Calculated properties

Task: estimate the MACE-MPA-0+D3(BJ) (machine-learned potential) result for the (110) surface of MgSnN2 [I-42d] (5.1 Å film).
Answer: surface energy σ 2.04 J m-2

Q: What does DFT-LDA give for the (110) surface of NaTaN2 [I-42d] (15.0 Å film) (remark: doubtful: it includes the strain energy of another functional's geometry)?
A: The surface energy σ is 2.07 J m-2.

Q: What does r2SCAN meta-GGA give for the (11-20) surface of Y2TeS [P63/mmc] (4.0 Å film)?
A: The surface energy σ is 0.82 J m-2.

Task: estimate the optB88-vdW result for the CaPdCd(100) surface [Pnma, no. 62] (10.8 Å film) (remark: doubtful: it includes the strain energy of another functional's geometry).
Answer: surface energy σ 1.22 J m-2

Task: estimate the DFT (PBEsol) result for the TlTaSe<sub>3</sub>(001) surface [Pnma, no. 62] (22.1 Å film).
Answer: surface energy σ 0.13 J m-2

Task: estimate the PET-OMAD-S (machine-learned potential) result for the (110) surface of TiV2Ir [Ama2] (5.9 Å film).
Answer: surface energy σ 2.90 J m-2

Q: What does HSE06 hybrid DFT give for the Y<sub>6</sub>AsSe<sub>5</sub>(010) surface [C2/m, no. 12] (6.0 Å film) (remark: doubtful: it includes the strain energy of another functional's geometry)?
A: The surface energy σ is 0.87 J m-2.

Q: What does HISS give for the ScZr<sub>2</sub>Au<sub>6</sub>(010) surface [C2/m, no. 12] (23.0 Å film) (remark: doubtful: it includes the strain energy of another functional's geometry)?
A: The surface energy σ is 1.09 J m-2.

Q: What does r2SCAN+SOC give for the LaYAgAl(110) surface [P4mm, no. 99] (5.0 Å film)?
A: The surface energy σ is 0.99 J m-2.

Q: What does r2SCAN meta-GGA give for the In<sub>3</sub>AlN<sub>2</sub>As<sub>2</sub>(010) surface [Cm, no. 8] (7.3 Å film)?
A: The surface energy σ is 0.39 J m-2.

Task: estimate the r2SCAN meta-GGA result for the TiPdZnAl(110) surface [F-43m, no. 216] (8.7 Å film).
Answer: surface energy σ 1.42 J m-2

Task: estimate the HSE06 hybrid DFT result for the (100) surface of ZrNbGa [I4/mmm] (7.6 Å film) (remark: doubtful: it includes the strain energy of another functional's geometry).
Answer: surface energy σ 2.24 J m-2

Q: What does HSE06 hybrid DFT give for the Ni<sub>2</sub>CuAl<sub>2</sub>(11-20) surface [P3m1, no. 156] (5.9 Å film) (remark: doubtful: it includes the strain energy of another functional's geometry)?
A: The surface energy σ is 1.60 J m-2.

Task: estimate the SOGGA result for the SrAg<sub>2</sub>GaSi(100) surface [I4mm, no. 107] (6.7 Å film).
Answer: surface energy σ 1.10 J m-2

Q: What does DFT (PBEsol) give for the (11-20) surface of LiLuTe2 [R-3m] (6.3 Å film)?
A: The surface energy σ is 0.77 J m-2.

Q: What does PET-OMAD-S (machine-learned potential) give for the (10-10) surface of AlSnO3 [P-31m] (8.6 Å film)?
A: The surface energy σ is 1.17 J m-2.

Q: What does DFT (PBEsol) give for the Nb<sub>2</sub>MoCo(110) surface [P4/mmm, no. 123] (4.5 Å film)?
A: The surface energy σ is 2.41 J m-2.

Q: What does r2SCAN meta-GGA give for the NbPdGa(110) surface [I4mm, no. 107] (12.3 Å film)?
A: The surface energy σ is 1.83 J m-2.

Task: estimate the PET-MAD-S 1.6 (machine-learned potential) result for the RbAuBr<sub>4</sub>(001) surface [P2<sub>1</sub>/c, no. 14] (4.4 Å film).
Answer: surface energy σ 0.11 J m-2

Q: What does r2SCAN+rVV10 give for the (101) surface of Pd4NiIn5 [P4/mmm] (12.6 Å film)?
A: The surface energy σ is 1.56 J m-2.

Q: What does r2SCAN meta-GGA give for the Ba<sub>2</sub>Se<sub>3</sub>(010) surface [P-1, no. 2] (14.7 Å film)?
A: The surface energy σ is 0.46 J m-2.

Q: What does PBEsol+SOC give for the NdNiSb<sub>2</sub>(100) surface [P4/nmm, no. 129] (4.3 Å film)?
A: The surface energy σ is 0.88 J m-2.

Task: estimate the r2SCAN meta-GGA result for the (110) surface of Ca2YZn3 [P4/mmm] (7.6 Å film).
Answer: surface energy σ 0.90 J m-2

Task: estimate the HSE06 hybrid DFT result for the (11-20) surface of BaMoSbO6 [P312] (8.1 Å film) (remark: doubtful: it includes the strain energy of another functional's geometry).
Answer: surface energy σ 0.45 J m-2

Task: estimate the SOGGA result for the HfNiGe<sub>2</sub>(100) surface [P4/nmm, no. 129] (5.7 Å film) (remark: doubtful: it includes the strain energy of another functional's geometry).
Answer: surface energy σ 2.03 J m-2

Task: estimate the DFT-LDA result for the NaHgF<sub>3</sub>(11-20) surface [R3c, no. 161] (5.9 Å film) (remark: doubtful: it includes the strain energy of another functional's geometry).
Answer: surface energy σ 0.38 J m-2

Q: What does r2SCAN meta-GGA give for the Sr<sub>2</sub>Ca<sub>2</sub>Mg(110) surface [I4/mmm, no. 139] (5.9 Å film)?
A: The surface energy σ is 0.45 J m-2.

Task: estimate the HSEsol result for the MnP-type NiSi(001) surface [Pnma, no. 62] (11.0 Å film) (remark: doubtful: it includes the strain energy of another functional's geometry).
Answer: surface energy σ 2.21 J m-2

Task: estimate the r2SCAN+SOC result for the (010) surface of BiGaSe3 [P21/m] (11.7 Å film) (remark: doubtful: it includes the strain energy of another functional's geometry).
Answer: surface energy σ 0.20 J m-2

Q: What does PET-MAD-S 1.6 (machine-learned potential) give for the BeGeN<sub>2</sub>(100) surface [Pna2<sub>1</sub>, no. 33] (5.1 Å film)?
A: The surface energy σ is 1.79 J m-2.

Task: estimate the HSE06 hybrid DFT result for the ScNbCo<sub>2</sub>Sb<sub>2</sub>(110) surface [Pmn2<sub>1</sub>, no. 31] (11.3 Å film).
Answer: surface energy σ 2.08 J m-2

Q: What does HSE06 hybrid DFT give for the Mg<sub>3</sub>Y<sub>4</sub>Bi(11-20) surface [R-3m, no. 166] (5.3 Å film) (remark: doubtful: it includes the strain energy of another functional's geometry)?
A: The surface energy σ is 0.86 J m-2.